According to CCSD(T)//ωB97X-D3(BJ), the electron-induced dipolar dissociation of gaseous IrI2 into I⁻ and IrI⁺ (remark: not checked against measurements) has a thermochemical reaction threshold ΔE(0 K) of 8.31 eV.

At the r²SCAN+rVV10//rev-vdW-DF2 level, AlH(CH3)2(ads) + TiCl4(ads) → AlH(CH3)2Cl(ads) + TiCl3(ads) on Al-terminated γ-TiAl(110) (remark: this method puts whole depositions too far uphill; a bond is so stretched that an adsorbate may be little more than its pieces; the energy of spin polarization is rev-vdW-DF2's; the slab's lower magnetic state isn't used) shows an energy change of the surface reaction, each species adsorbed on its own of 0.33 eV.